Calculated properties

α-cristobalite SiO2(101) with 4.9 single silanols per nm², Br atom (bonded to In; accepting an H bond from O; one of 3 alike) of intact adsorbed InBr3, coverage 0.61 per nm² | r2SCAN+rVV10 | Br-In bond distance: 2.49 Å | H···A distance as acceptor A in O–H···A: 2.42 Å | height relative to the topmost heavy atom of the surface before adsorption: 2.5 Å